Computed values

1. In3As2Sb (P3m1), (11-20) surface, 6.6 Å film: PBE+D3 (remark: doubtful: it includes the strain energy of another functional's geometry) surface energy σ 0.6 J m-2
2. rhombohedral GaAlPSb (R3m, no. 160), (11-20) surface, 4.2 Å slab: GGA-PBE surface energy σ 0.4 J m-2
3. trigonal ordered Hg0.5Zn0.5Se (P3m1, no. 156), (11-20) surface, 6.2 Å slab: GGA-PBE (remark: doubtful: it includes the strain energy of another functional's geometry) surface energy σ 0.2 J m-2
4. trigonal SrAl2Si2 (P-3m1, no. 164), (11-20) surface, 4.2 Å slab: GGA-PBE (remark: doubtful: it includes the strain energy of another functional's geometry) surface energy σ 0.9 J m-2
5. delta′-dititanium nitride (I4_1/amd, no. 141), (101) surface, 11.2 Å slab: PET-MAD-S 1.6 (machine-learned potential) surface energy σ 2.6 J m-2
6. hexagonal PtAu (P-6m2, no. 187), (11-20) surface, 7.0 Å slab: EAM (force field) surface energy σ 1.6 J m-2
7. CoCu (P-6m2), (11-20) surface, 8.6 Å film: GGA-PBEsol surface energy σ 2.3 J m-2
8. trigonal ordered Sc0.5Ga0.5N (P3m1, no. 156), (11-20) surface, 10.1 Å slab: GGA-PBEsol surface energy σ 1.4 J m-2
9. NbW2Si6 (C2/m), (001) surface, 9.0 Å film: GGA-PBE surface energy σ 2.5 J m-2
10. monoclinic TiTaGe2Si2 (C2, no. 5), (100) surface, 8.5 Å slab: r²SCAN (remark: doubtful: it includes the strain energy of another functional's geometry) surface energy σ 1.8 J m-2
11. cubic IrInBi (F-43m, no. 216), (110) surface, 4.6 Å slab: PW91 (remark: doubtful: it includes the strain energy of another functional's geometry) surface energy σ 0.7 J m-2
12. MgZn4SSe4 (R3m), (11-20) surface, 4.0 Å film: GGA-PBEsol surface energy σ 0.3 J m-2
13. hexagonal ThCd3 (P6_3/mmc, no. 194), (0001) surface, 9.8 Å slab: optB86b-vdW (remark: doubtful: it includes the strain energy of another functional's geometry) surface energy σ 1.1 J m-2
14. TiCo (Pm-3m), (110) surface, 12.5 Å film: MACE-MPA-0 (machine-learned potential) surface energy σ 1.8 J m-2
15. tetragonal LaFe2Si2 (I4/mmm, no. 139), (100) surface, 8.1 Å slab: GGA-PBE (remark: doubtful) surface energy σ 2.0 J m-2
16. rhombohedral PbCdSeTe (R3m, no. 160), (11-20) surface, 6.4 Å slab: r²SCAN+rVV10 (remark: doubtful: it includes the strain energy of another functional's geometry) surface energy σ 0.4 J m-2